Computed values

Crystal & Symmetry & System & Functional & Elastic strain energy [meV per atom] & Longitudinal stress in uniaxial tension (+) or compression (−) [GPa] \\
\hline
Ag6TeSe5 & P3m1 & -1.5% uniaxial strain along [0001] & PET-OMat-S (machine-learned potential) & 1.268 & -0.977 \\